Computed values

At the r2SCAN level, Al5 As6 In2 Sb1 (R3m) (-0.75% (0001) biaxial strain) shows an E_strain of 1.304 meV per atom and a mean in-plane normal stress in the tension-positive convention of -1.114 GPa.
At the MACE-MPA-0 (machine-learned potential) level, C1 Si1 (P4₂/mnm) (-1.6% (001) biaxial strain) shows an E_strain of 8.012 meV per atom and a mean in-plane normal stress in the tension-positive convention of -7.370 GPa.
According to r2SCAN, Cu3 N1 (Pm-3m) (+1.5% (001) biaxial strain) has an E_strain of 5.423 meV per atom and a mean in-plane normal stress in the tension-positive convention of 4.113 GPa.
According to r2SCAN, C4 Ge1 Pb2 Si2 Sn1 (P1) (uniaxial strain ∥ [001]: +1%, transverse dimensions constant) has an E_strain of 1.269 meV per atom and a uniaxial stress (tension positive) of 2.481 GPa.
At the EAM (force field) level, Mg1 Pt5 (Cmmm) (uniaxial strain ∥ [100]: +1.5%, transverse dimensions constant) shows an E_strain of 2.828 meV per atom and a uniaxial stress (tension positive) of 3.748 GPa.
According to PET-OMat-S (machine-learned potential), Ga1 In1 N4 Sc2 (Amm2) ([100] axis strained uniaxially by -3.6%) has an E_strain of 10.15 meV per atom and a uniaxial stress (tension positive) of -6.521 GPa.
According to PBEsol, O8 Sc1 V2 Y1 (I-4) (+1.5% (001) biaxial strain) has an E_strain of 4.412 meV per atom and a mean in-plane normal stress in the tension-positive convention of 4.189 GPa.
According to PET-OMat-S (machine-learned potential), MgCd3Zn2Se6 (P3m1) (+2.4% biaxial strain in the (11-20) plane, other dimensions held) has an E_strain of 10.13 meV per atom and a mean in-plane normal stress in the tension-positive convention of 2.348 GPa.
At the TM level, Ba2 O6 Ti1 Zr1 (Fm-3m) ([111] axis strained uniaxially by +0.75%) shows an E_strain of 0.544 meV per atom and a uniaxial stress (tension positive) of 1.888 GPa.
At the CHGNet 0.3.0 (machine-learned potential) level, anti-NiAs-type NbN ([1-100] axis strained uniaxially by +1.5%) shows an E_strain of 0.641 meV per atom and a uniaxial stress (tension positive) of 1.242 GPa.
According to r2SCAN, La1 Lu1 O8 V2 (I-4m2) ((001) biaxial strain, ε∥ = +1%, ε⊥ = 0) has an E_strain of 2.295 meV per atom and a mean in-plane normal stress in the tension-positive convention of 2.545 GPa.
At the r2SCAN level, CuPt-ordered InAlP₂ (R3m) (-3% (0001) biaxial strain) shows an E_strain of 23.07 meV per atom and a mean in-plane normal stress in the tension-positive convention of -5.552 GPa.
At the LDA level, InGaO₃ II ([11-20] axis strained uniaxially by -1.5%) shows an E_strain of 1.464 meV per atom and a uniaxial stress (tension positive) of -2.773 GPa.
According to GFN1-xTB (tight binding), Al3 As1 P2 (I-4m2) (+3% (001) biaxial strain) has an E_strain of 10.52 meV per atom and a mean in-plane normal stress in the tension-positive convention of 2.500 GPa.
At the MACE-MPA-0+D3(BJ) (machine-learned potential) level, HfZr2TiO8 (Pm) (+2% biaxial strain in the (001) plane) shows an E_strain of 4.374 meV per atom and a mean in-plane normal stress in the tension-positive convention of 1.705 GPa.
At the rev-vdW-DF2 level, S4 Ti1 Zr1 (P-3m1) ((0001) biaxial strain, ε∥ = -2.25%, ε⊥ = 0) shows an E_strain of 11.48 meV per atom and a mean in-plane normal stress in the tension-positive convention of -4.087 GPa.